Calculated properties

Calculations on bis(cyclopentadienyl)ruthenium adsorbed on a full inhibitor layer of acetylacetone (enol) (bound by Hacac → C5H7O2* + ½ H2; 2.5 per nm²), less one molecule per cell, on pristine Ru(0001) (supercell area 1.57 nm², p_gas = 10 Pa) with transition-state theory on optB88-vdW//r²SCAN+rVV10 (remark: not checked against measurements; with estimated vibrations) yield a base-10 logarithm of the equilibrium fractional coverage of the intact adsorbate at 250 °C, without reactions of -4.8.
Calculations on bis(cyclopentadienyl)cobalt adsorbed on a full inhibitor layer of acetylacetone (enol) (bound by Hacac → C5H7O2* + ½ H2; 2.7 per nm²), less one molecule per cell, on pristine Co(0001) (supercell area 1.47 nm², p_gas = 10 Pa) with transition-state theory on r²SCAN+rVV10 (remark: not checked against measurements; with estimated vibrations) yield a base-10 logarithm of the equilibrium fractional coverage of the intact adsorbate at 250 °C, without reactions of -4.1.
With transition-state theory on HSE06-D3(BJ)//r²SCAN+rVV10, we obtain for HfI4 adsorbed on a full inhibitor layer of acetylacetone (enol) (bound by Hacac + OH* → C5H7O2* + H2O; 3.3 per nm²) on amorphous HfO₂ with 6.7×10¹⁴ OH/cm² (supercell area 1.19 nm², p_gas = 10 Pa) (remark: not checked against measurements; one patch of a glass that a learned potential made; the adsorbed precursor has a lower state, perhaps behind a barrier; with estimated vibrations) a base-10 logarithm of the equilibrium fractional coverage of the intact adsorbate at 250 °C, without reactions of -7.0.
Calculations on bis(ethylbenzene)molybdenum adsorbed on a full inhibitor layer of acetic acid (bound by AcOH → C2H3O* + O* + ½ H2; 3.9 per nm²), less one molecule per cell, on pristine Mo(110) (supercell area 1.54 nm², p_gas = 10 Pa) with transition-state theory on r²SCAN+rVV10 (remark: not checked against measurements; the adsorbed precursor is ionized, so this holds only at about one per cell; with estimated vibrations) yield a base-10 logarithm of the equilibrium fractional coverage of the intact adsorbate at 250 °C, without reactions of -0.1.
With transition-state theory on rev-vdW-DF2//r²SCAN+rVV10, we obtain for HfCl4 adsorbed on a full inhibitor layer of 1-hexyne (bound by BuCCH → C6H9* + ½ H2; 6.1 per nm²), less one molecule per cell, on pristine Cu(111) (supercell area 1.48 nm², p_gas = 10 Pa) (remark: not checked against measurements; the adsorbed precursor has a lower state, perhaps behind a barrier; with estimated vibrations) a base-10 logarithm of the equilibrium fractional coverage of the intact adsorbate at 250 °C, without reactions of -8.9.
With transition-state theory on optB88-vdW//r²SCAN+rVV10, we obtain for tetrakis(dimethylamido)hafnium adsorbed on a full inhibitor layer of acetic acid (bound by AcOH + OH* → C2H3O2* + H2O; 3.9 per nm²) on amorphous Ta₂O₅ with 4.7×10¹⁴ OH/cm² (supercell area 1.27 nm², p_gas = 10 Pa) (remark: not checked against measurements; one patch of a glass that a learned potential made; the slab has a lower form; with estimated vibrations) a base-10 logarithm of the equilibrium fractional coverage of the intact adsorbate at 250 °C, without reactions of -8.7.
With transition-state theory on rev-vdW-DF2//r²SCAN+rVV10, we obtain for H2 adsorbed on bare NiSi(010), in the setting Pnma, whose b is the shortest axis (1.13 nm² cell, gas at 10 Pa) (remark: not checked against measurements; the slab has a lower form) a base-10 logarithm of the equilibrium fractional coverage of the intact adsorbate at 250 °C, without reactions of -8.9.
Calculations on H2O adsorbed on a full inhibitor layer of 2,2,6,6-tetramethyl-3,5-heptanedione (enol) (bound by Hthd + OH* → C11H19O2* + H2O; 1.4 per nm²) on amorphous SiO2 with 4.1 OH per nm² (1.45 nm² cell, gas at 10 Pa) with transition-state theory on HSE06-D3(BJ)//r²SCAN+rVV10 (remark: r2SCAN+rVV10 missed its lab check on layers' densities and losses; one patch of a glass that a learned potential made; the reference surface relaxed to a lower form; the slab has a lower form) yield a base-10 logarithm of the equilibrium fractional coverage of the intact adsorbate at 250 °C, without reactions of -8.2.
With transition-state theory on r²SCAN+rVV10, we obtain for SnCl4 adsorbed on Si(110), with one H on each top Si atom (1.25 nm² cell, gas at 10 Pa) (remark: not checked against measurements) a base-10 logarithm of the equilibrium fractional coverage of the intact adsorbate at 250 °C, without reactions of -9.6.
Calculations on trichloro(cyclopentadienyl)hafnium adsorbed on amorphous Si₃N₄ with 4.3×10¹⁴ cm⁻² NH₂ and 4.3×10¹⁴ cm⁻² NH (supercell area 1.16 nm², p_gas = 10 Pa) with transition-state theory on ωB97M-V//r²SCAN+rVV10 (remark: not checked against measurements; one patch of a glass that a learned potential made; the slab has a lower form) yield a base-10 logarithm of the equilibrium fractional coverage of the intact adsorbate at 250 °C, without reactions of -1.1.
With transition-state theory on rev-vdW-DF2//r²SCAN+rVV10, we obtain for HCOOH adsorbed on pristine TiN(100) (supercell area 1.16 nm², p_gas = 10 Pa) (remark: not checked against measurements) a base-10 logarithm of the equilibrium fractional coverage of the intact adsorbate at 250 °C, without reactions of -3.2.
Calculations on MoO2Cl2 adsorbed on a full inhibitor layer of butanethiol (bound by BuSH → C4H9S* + H*; 5.1 per nm²) on bare C54-TiSi2(001) (1.57 nm² cell, gas at 10 Pa) with transition-state theory on r²SCAN+rVV10 (remark: not checked against measurements; the slab has a lower form; with estimated vibrations) yield a base-10 logarithm of the equilibrium fractional coverage of the intact adsorbate at 400 °C, without reactions of -8.2.
Calculations on tetrakis(ethylmethylamido)hafnium adsorbed on amorphous MoO3 with 4.1 OH per nm² (a model of molybdenum's native oxide) (1.46 nm² cell, gas at 10 Pa) with transition-state theory on optB88-vdW//r²SCAN+rVV10 (remark: not checked against measurements; an electron probably moves on adsorption; one patch of a glass that a learned potential made) yield a base-10 logarithm of the equilibrium fractional coverage of the intact adsorbate at 250 °C, without reactions of 0.0.
With transition-state theory on optB88-vdW//r²SCAN+rVV10, we obtain for HfCl4 adsorbed on a full inhibitor layer of pyrrole (bound by pyrrole → C4H4N* + ½ H2; 4.7 per nm²) on pristine W(110) (supercell area 1.48 nm², p_gas = 10 Pa) (remark: not checked against measurements; with estimated vibrations) a base-10 logarithm of the equilibrium fractional coverage of the intact adsorbate at 250 °C, without reactions of -6.2.
Calculations on HfCl4 adsorbed on a full inhibitor layer of butanethiol (bound by BuSH + OH* → C4H9S* + H2O; 5.2 per nm²) on amorphous InGaZnO₄ with 6.9×10¹⁴ OH/cm² (supercell area 1.16 nm², p_gas = 10 Pa) with transition-state theory on HSE06-D3(BJ)//r²SCAN+rVV10 (remark: not checked against measurements; one patch of a glass that a learned potential made; the slab has a lower form; with estimated vibrations) yield a base-10 logarithm of the equilibrium fractional coverage of the intact adsorbate at 250 °C, without reactions of -9.3.
With transition-state theory on r²SCAN+rVV10, we obtain for tetrakis(ethylmethylamido)hafnium adsorbed on amorphous WO₃ with 4.1 OH/nm² (model of the native oxide on W) (supercell area 1.46 nm², p_gas = 10 Pa) (remark: not checked against measurements; one patch of a glass that a learned potential made) a base-10 logarithm of the equilibrium fractional coverage of the intact adsorbate at 250 °C, without reactions of -1.1.
Calculations on butanethiol adsorbed on hydroxyl-covered hexagonal La₂O₃(0001) (OH coverage 10.0 nm⁻²) (supercell area 1.20 nm², p_gas = 10 Pa) with transition-state theory on ωB97M-V//r²SCAN+rVV10 (remark: not checked against measurements; includes a rearrangement of the surface; the slab has a lower form; the surface has many forms, and lower ones may exist) yield a base-10 logarithm of the equilibrium fractional coverage of the intact adsorbate at 250 °C, without reactions of -6.8.
Calculations on tetrakis(dimethylamido)hafnium adsorbed on a full inhibitor layer of aniline (bound by aniline + OH* → C6H6N* + H2O; 4.5 per nm²), less one molecule per cell, on amorphous Al2O3 with 7.2 OH per nm² (1.11 nm² cell, gas at 10 Pa) with transition-state theory on ωB97M-V//r²SCAN+rVV10 (remark: not checked against measurements; one patch of a glass that a learned potential made; the slab has a lower form; with estimated vibrations) yield a base-10 logarithm of the equilibrium fractional coverage of the intact adsorbate at 250 °C, without reactions of -8.0.
Calculations on H2O adsorbed on a full inhibitor layer of (dimethylamino)trimethylsilane (bound by SiMe3(NMe2) + H* → SiC3H9* + C2H7N; 2.8 per nm²) on Cu₂O(100) with 5.6 bridging OH per 100 Å² (model for the native oxide on copper) (supercell area 1.43 nm², p_gas = 10 Pa) with transition-state theory on rev-vdW-DF2//r²SCAN+rVV10 (remark: r2SCAN+rVV10 missed its lab check on layers' densities and losses) yield a base-10 logarithm of the equilibrium fractional coverage of the intact adsorbate at 250 °C, without reactions of -11.7.